First-principles data

We ran r2SCAN+rVV10 on ordered KBa0.5Sr0.5Cl3 in P2_1/c and found that its shortest Sr–Cl bond length is 2.85 Å, its shortest Ba–Cl bond length is 3.02 Å and its shortest K–Cl bond length is 3.11 Å.